Simulation summary

According to HSE06-D3(BJ)//r2SCAN+rVV10 with a ωB97M-V cluster correction, the reaction O-SiH2(NEt2)* + NH2 → O-SiH2(NEtCHMe)* + NH3 (hydrogen abstraction by a radical; following O-H* + SiH2(NEt2)2 → O-SiH2(NEt2)* + HNEt2; the grafted Si is bonded to one O of the surface) on α-cristobalite SiO2(101) with 4.9 single silanols per nm² (1.63 nm² cell) (remark: not checked against measurements; depends by tenths of an eV on whether the radical is hydrogen-bonded; depends on whether the radical takes a hydrogen bond) has an Ea (from the adsorbed state) of 0.62 eV.
According to rev-vdW-DF2//r2SCAN+rVV10, the reaction CH3* → CH2* + H* (decomposition of an adsorbed fragment; the group's H moves to a surface Ge atom that is bonded to its site, and its C atom bonds to a surface Ge atom that is bonded to its site) at neighbouring atoms of two dimers in one row (Ge-CH3 and Ge-H) on clean Ge(001)-(2×1) apart from the reaction site (2.56 nm² cell) (remark: r2SCAN+rVV10 missed its lab check on barriers) has an E_act of 1.81 eV and a barrier for the reverse reaction of 1.23 eV.
According to ωB97M-V//r2SCAN+rVV10, the ligand transfer O* + GeF4 → O-GeF3* + F*, which hands F to a top Hf atom (originally bonded to 6 O) on pristine monoclinic HfO2(-111) (1.31 nm² cell) (remark: not checked against measurements; a higher saddle may lie on the way; the saddle covers only a later part of the step) has an intrinsic activation energy (relative to the adsorbed reactant) of 0.09 eV, a ΔETS (relative to the separated reactants) of -2.76 eV and a maximum energy climb along the reaction path, from any state to a later one of 0.09 eV.
According to HSE06-D3(BJ)//r2SCAN+rVV10, the reaction N2H4 → NHNH2* + H* (dissociative adsorption) on bare rutile TiO2(110) (1.15 nm² cell) (remark: r2SCAN+rVV10 missed its lab check on barriers; sensitive to the slab's thickness) has an activation barrier from the adsorbed state of 0.61 eV, an energy of the transition state above the separated reactants of -1.31 eV and a barrier for the reverse reaction of 0.17 eV.